With r2SCAN, we obtain for LiReMn2H6 in Fm-3m a density of 6.44 g/cm3, a decomposition energy ΔE_d (compound minus competing phases) of 74 meV atom⁻¹ and a cohesive energy of 3.05 eV per atom.
Calculations on Pa2UMo in Fm-3m with PBE yield a largest atom-resolved magnetic moment of 1.31 μ_B, a μ_0M of 0.39 T, an absolute spin polarisation at the Fermi level of 30 % and an energetic preference for ferromagnetism over the lowest-lying alternative ordering of 65 meV per magnetic atom.